Computed values

- BaAlF6 in R-3m: r²SCAN Re(ε) at 633 nm 1.0
- Fe4CoGe2 in R-3m: r²SCAN Re(ε) at 633 nm -1.3
- NbW5 in Cmmm: r²SCAN Re(ε) at 633 nm -0.99